{"compound": "S replacing a dangling-bond N atom whose three back-bonds go to Ga, near the Si₃N₄/GaN interface on the polar faces of GaN", "system": "depth 1.0 Å in the GaN, N-polar (0001̄) face against Si₃N₄, interface 2", "method": "DFT (r2SCAN)", "remark": "one site in one model; the carrier is trapped on other atoms nearby; the same calculation in HSE06 missed its lab check", "transition level above valence band of GaN (+2/+1) [eV]": 0.03}
{"compound": "reaction Ni(dmap)2* → Ni(CH3N(CH3)CHCH(CH3)O)(dmap)* + H* on Ni/Si-terminated NiSi(111) precovered with 1.3 dmap per nm²", "system": "1.54 nm² cell, dmap: 1-dimethylamino-2-propoxide", "method": "harmonic transition-state theory on RPBE//rev-vdW-DF2", "remark": "may be too fast, as any rise to the separated fragments isn't counted; further bonds break past the saddle", "log10 of the forward rate constant in s⁻¹ (200 °C)": -4.8, "log10 of the forward rate constant in s⁻¹ (300 °C)": -1.6, "log10 of the forward rate constant in s⁻¹ (400 °C)": 0.7, "log10 of the reaction probability per collision from the gas (300 °C, if the layer doesn't block it)": -1.5}
{"compound": "interstitial O in non-crystalline In-Zn oxide of metal ratio In:Zn = 2:1", "system": "where at net charge 0 the defect is a peroxide dumbbell, its two O ends bound to In at 2.21/2.37 Å and 2.18/2.18 Å respectively", "method": "HISS", "remark": "a learned potential made the glass; not checked against measurements, and a related check on crystals missed; a single hole may be bound too weakly; one site in one model; includes a lasting rearrangement of the glass", "transition level below conduction band (0/-1) [eV]": 0.09, "transition level below conduction band (-1/-2) [eV]": 2.05, "transition level above valence band (0/-1) [eV]": 2.74, "transition level above valence band (-1/-2) [eV]": 0.78}
{"compound": "Nb", "space_group": "Im-3m", "system": "in shear on (110) along [001], other stresses relaxed", "method": "DFT-PBEsol", "remark": "the same calculation in r2SCAN missed its lab check; in r2SCAN an instability sets in before the peak", "ideal shear strength (first peak of the true stress) [GPa]": 17.1}